Substitutional Tc on the Si site in beta-Si3N4 [P6_3/m, no. 176] (charge +1, spin 1, about Cs symmetry, nucleus: Tc with 4 N at 1.83 to 1.92 Å, part of the defect and with the most spin) was studied in hybrid DFT (HSE06) (remark: transition-metal guests' couplings missed their lab check; the orbital term is left out, and may be large), where its ⁹⁹Tc Fermi contact coupling equals -273 MHz and its ⁹⁹Tc dipolar hyperfine constant b (A∥ = a + 2b) equals 37.6 MHz.